Computed values

r2SCAN predicts that ZrNiSi2 (Cmcm, no. 63) has a permittivity at 633 nm (ε1) of 0.45 and a permittivity at 633 nm (ε2) of 23.